With r²SCAN+rVV10, we obtain for Fm3̄m ytterbium(100)/Fm3̄m magnesium sulfide (100) a shortest distance across of 2.73 Å and an interface dipole of -0.144 eV.
Calculations on the SiH/bismuth oxybromide vdW heterojunction with r²SCAN+rVV10 yield a binding energy of 7.69 meV/Å², a spacing of 2.75 Å and an interface dipole of 0.0202 eV.